| Formula | Symmetry | System | Method | Result |
|---|---|---|---|---|
| Pd$_5$GaP | P4/mmm | - | r2SCAN+rVV10 | formation energy per atom -0.6 eV/atom |
| C18H8N4O2 | C2/m | at 1 GPa | rVV10 | directionally averaged hole effective mass (harmonic mean) 1.758 m₀ |